First-principles data

formula & space group & system & functional & result \\
\hline
PdPt$_{3}$Ni$_{4}$Ge$_{2}$Si$_{2}$ & I4mm & - & r2SCAN & electronic DOS in a window of about ±0.4 eV centered on the Fermi energy 0.185 states/eV per atom; highest Γ-point phonon frequency of the simulation cell 431.5 cm⁻¹; mixing energy relative to Pt$_{2}$Ni$_{2}$GeSi and Pd$_{2}$Ni$_{2}$GeSi in the P4mm structure -1.478 meV/atom \\
Ti$_{3}$NbAl$_{2}$C$_{2}$ & P3m1 & - & r2SCAN & density 4.661 g cm⁻³; ⟨d$_{NN}$⟩ 2.307 Å; unit-cell parameter a 3.058 Å; lattice constant c 13.83 Å; average of the 3 shortest interatomic distances from the Nb site 2.191 Å \\
Ir$_{2}$CuAl & P4mm & lattice parameters set to Ag$_{2}$CuAl values & HSE03 & electronic DOS in a window of about ±0.2 eV centered on the Fermi energy 0.673 states/eV per atom; mean Fermi velocity ⟨v$_{F}$⟩ 3.874 10⁵ m/s \\
K$_{2}$NaAuO & P4/mmm & - & HSE06 & unit-cell parameter a 5.386 Å; lattice constant c 4.502 Å; density 3.994 g cm⁻³; ⟨d$_{NN}$⟩ 2.680 Å \\
LaZnGa$_{2}$ & R-3m & - & PBEsol & single-crystal elastic constant C13 48.22 GPa; single-crystal elastic constant C33 103.2 GPa; single-crystal elastic constant C44 58.93 GPa; VRH Poisson's ratio 0.252; longitudinal wave speed c$_{L}$ in a polycrystal 4.394 km/s; aggregate shear-wave velocity V$_{S}$ 2.529 km/s \\
CdZn$_{3}$Se$_{2}$Te$_{2}$ & Pm & under biaxial strain of -2.4% in the (010) plane & Stillinger-Weber (force field) & lowest zone-center optical phonon frequency (negative if imaginary) 71.12 cm⁻¹ \\
WRhPt & Imm2 & - & r2SCAN+SOC & volume per atom 14.7 Å³ per atom \\
Ga$_{3}$P$_{2}$As & P6$_{3}$mc & - & RS-DDH & computed bandgap energy 1.69 eV \\